According to transition-state theory on rev-vdW-DF2//r²SCAN+rVV10, the reaction SiH4(g) + H* → SiH3* + H2(g) (exchange with a surface group; the molecule's Si atom gives one of its own H atoms to the leaving group, and takes the surface's) at a surface Si atom at a step's edge on hydrogen-covered silicon (001)-2×1 surface containing nonrebonded SB steps (surface cell area 4.73 nm²) (remark: not checked against measurements; a lower path may exist) has a log10 of the gas-surface reaction rate in s⁻¹ per free site at a reactant gas pressure of 1 Torr and 400 °C of -9.7, a log10 of the gas-surface reaction rate in s⁻¹ per free site at a reactant gas pressure of 1 Torr and 600 °C of -6.1, a log10 of the gas-surface reaction rate in s⁻¹ per free site at a reactant gas pressure of 1 Torr and 800 °C of -3.8 and a log10 of the gas-surface reaction rate in s⁻¹ per free site at a reactant gas pressure of 1 Torr and 1000 °C of -2.2.

At the optB88-vdW//rev-vdW-DF2 level, the dissociation of Ta((CH$_3$)$_3$CNH)(NH$_2$)* into Ta(NH$_2$)* and (CH$_3$)$_3$CNH* on N-terminated ε-TaN(10$\bar{1}$1) (remark: this method puts whole depositions too far uphill) shows an energy change of the surface reaction, each species adsorbed on its own of 0.06 eV.

According to PBE0-D3(BJ)//ωB97X-D3(BJ), the gas-phase oxidative addition Co(CO)2(NO) + Si2H6 → Co(SiH3)2(CO)2(NO) (remark: the same calculation in ωB97M-V missed its lab check on transition metals' reaction enthalpies; spin-contaminated; the path may end in a higher isomer of the product) has a H(products) − H(reactants) at 298 K of -82.9 kJ/mol.

According to DFT (r2SCAN), Ga$_2$O$_3$ [No. 12] (monoclinic β-gallia structure with a > c > b and β = 104°, tensile loading in the [100] direction, all other stresses zero) has a true tensile stress at 11.2% strain of 11.7 GPa and a true tensile stress at 12.5% strain of 10.5 GPa.

According to r²SCAN with semicore states, an In atom (bonded to 6 O at 2.08 to 2.54 Å) in low-density a-InGaZnO$_4$ (ρ = 4.75 g/cm³) (melt-quench model no. 4, without defects) (remark: such values missed their lab check, which had only other elements; a learned potential made the glass) has a ¹¹⁵In quadrupole coupling C_Q (eQV_zz/h) of -164 MHz.

At the ωB97M-V//ωB97X-D3(BJ) level, gaseous ReO(NMe2) (name: (dimethylamido)oxorhenium) (remark: the singlet is spin-contaminated, so the true gap is probably about twice this) shows an electronic energy difference (singlet minus triplet) of 0.31 eV.

According to B2GP-PLYP-D3(BJ)//ωB97X-D3(BJ), the gas-phase dissociation InMe2(NMe3) → InMe2 + NMe3 (remark: not checked against measurements) has a bond cleavage energy at 0 K of 0.71 eV.

According to transition-state theory on r²SCAN+rVV10, tris(acetylacetonato)ruthenium adsorbed on a full inhibitor layer of acetic acid (bound by AcOH + OH* → C2H3O2* + H2O; 0.7 per nm²) on amorphous SiO$_2$ with a methylated surface, used as a model of SiOCH, having 2.8 Si-CH$_3$ and 1.4 OH per square nanometer (supercell area 1.45 nm², p$_{gas}$ = 10 Pa) (remark: not checked against measurements; crowded by its periodic images; one patch of a glass that a learned potential made; the slab may have a lower form; with estimated vibrations) has a log10(equilibrium coverage) of the molecularly adsorbed species at 250 °C, as a fraction of sites and with reactions neglected of -6.4.

According to binary-encounter-Bethe (BEB) theory on Hartree-Fock orbitals with an ωB97M-V threshold, gaseous Hf(SiCl3)Cl3 (name: trichloro(trichlorosilyl)hafnium) (remark: not checked against measurements; Hartree-Fock's electronic state may differ from DFT's) has a total electron impact ionisation cross-section at 10 eV of 0.0116 Å², a total electron impact ionisation cross-section at 12 eV of 0.337 Å², a total electron impact ionisation cross-section at 15 eV of 2.09 Å², a total electron impact ionisation cross-section at 20 eV of 8.09 Å², a total electron impact ionisation cross-section at 30 eV of 16.0 Å² and a total electron impact ionisation cross-section at 50 eV of 22.3 Å².

At the r²SCAN + dilute-defect thermodynamics level, Al$_2$Ti [No. 65] (Al content 0.2 at.% above stoichiometry, b axis longer than a) (remark: this method missed its lab check on diffusion in compounds; a lower path may exist; may not be converged with the cell's size; uses lower magnetic states in which it wasn't relaxed) shows an effective diffusion activation energy, interstitial Ti, c direction, 300 °C, including formation and migration contributions of 6.41 eV.

According to HSE06 on r²SCAN geometries, a Ga atom (neighbours O at 1.82, 1.83, 1.88 and 2.10 Å; H at 1.74 Å; nearest metal Ga at 2.98 Å; 1.74 Å from the defect) at an O vacancy holding two H (charge +1; as two H on metals; the missing O was bonded to 1 In, 1 Ga and 2 Zn; nearest metals In at 1.8 Å, Zn at 2.2 Å, Zn at 2.2 Å, Ga at 2.3 Å and Zn at 3.5 Å) in amorphous oxide with a metal composition of In:Ga:Zn = 2:1:1 (remark: a learned potential made the glass; the structure isn't a minimum in HSE06; this form is never the stable one in HSE06) has a N$_s$↑ − N$_s$↓ in the atom's PAW sphere of -0.003 electrons, a p-electron spin moment of the atom within its PAW sphere of 0.012 electrons and an on-site d spin population (PAW sphere) of 0.016 electrons.

At the r²SCAN + T-matrix and Boltzmann transport level, an arsenic interstitial in c-BN (q = -1, without phonon-carrier scattering) (remark: this method missed its lab check on dopants that give free carriers; the defect's scattering is probably a little low) shows a defect concentration giving Δκ$_L$/κ$_L$,0 = −10% at 300 K of 1.9e+18 per cm³ and a defect concentration giving Δκ$_L$/κ$_L$,0 = −50% at 300 K of 3.3e+19 per cm³.